First-principles data

We ran transition-state theory on rev-vdW-DF2//r²SCAN+rVV10 (no better than guessing on published processes) on the initial uptake of MoOCl4 after the inhibitor acetylacetone (enol) (100 Pa; a layer with a one-molecule gap in each cell wherever it stays) on bare TiN(100) versus amorphous SiO2 with 4.1 OH per nm² (p_precursor = 10 Pa) (remark: this method missed its lab check on sticking probabilities; first steps on ideal surfaces, not a film's selectivity; one patch of a glass that a learned potential made; the slab has a lower form; this approach missed its lab check on selectivity; uptake on TiN(100) may be too high) and found that its decimal log of the ratio of uptake rates on TiN(100) and on SiO2 at 250 °C is 2.3.